Task: estimate the PET-OMat-S (machine-learned potential) result for Na2AuH5 (I4mm).
Answer: volume 13 Å³ per atom

Task: estimate the HISS result for MgHg4S4Se (R3m) (ε_biax = +0.8% in the (0001) plane).
Answer: theoretical energy band gap 1.2 eV